Computed values

With r2SCANh, we obtain for Ag18In9Al8BO36 (P-3m1) a calculated band gap in the presence of spin-orbit coupling of 1.83 eV, a crystallographic density D_x of 6.91 g/cc and an energy relative to competing phases of 174 meV per atom. Calculations on Zn15SnO16 (Cm) with B3LYP yield a calculated band gap in the presence of spin-orbit coupling of 2.19 eV, a crystallographic density D_x of 5.56 g/cc and an energy relative to competing phases of 48 meV per atom. With r2SCANh, we obtain for PbMg17Zn18Se18S18 (P3m1) a calculated band gap in the presence of spin-orbit coupling of 2.47 eV, a crystallographic density D_x of 3.80 g/cc and an energy relative to competing phases of 39 meV per atom. Calculations on Pb8HfTi7O32 (Fmm2) with HSE06 yield a calculated band gap in the presence of spin-orbit coupling of 2.65 eV, a crystallographic density D_x of 7.66 g/cc and an energy relative to competing phases of 88 meV per atom. With HSE06, we obtain for In24V7SbO56 (Fmm2) a calculated band gap in the presence of spin-orbit coupling of 2.84 eV. With HSE06, we obtain for LiBa16Cu31O32 (C2/m) a calculated band gap in the presence of spin-orbit coupling of 2.58 eV, a crystallographic density D_x of 5.83 g/cc and an energy relative to competing phases of 3 meV per atom. With r2SCANh, we obtain for Mg15CdSn16O48 (R3) a calculated band gap in the presence of spin-orbit coupling of 4.12 eV, a crystallographic density D_x of 5.78 g/cc and an energy relative to competing phases of 16 meV per atom. With HSE06, we obtain for Ga8P8PoSe31 (P1) a calculated band gap in the presence of spin-orbit coupling of 1.75 eV. With HSE06, we obtain for CsAg3Ta12O32 (P222) a calculated band gap in the presence of spin-orbit coupling of 3.75 eV, a crystallographic density D_x of 9.72 g/cc and an energy relative to competing phases of 55 meV per atom. With r2SCANh, we obtain for LuGa15As12P4 (R3m) a calculated band gap in the presence of spin-orbit coupling of 1.72 eV, a crystallographic density D_x of 5.18 g/cc and an energy relative to competing phases of 70 meV per atom. Calculations on Sr8Cu7BeF32 (Immm) with r2SCAN+U yield a calculated band gap in the presence of spin-orbit coupling of 3.65 eV. Calculations on Sc31AsO64 (Cm) with HSE06 yield a calculated band gap in the presence of spin-orbit coupling of 4.24 eV.